[r2SCAN] SnGeSi5C5 [Cm] (remark: doubtful: the cell and its end members may not have kept one structure): energy of mixing from Ge2Si5C5 and Sn2Si5C5 in the Cm structure = -29.67 meV/atom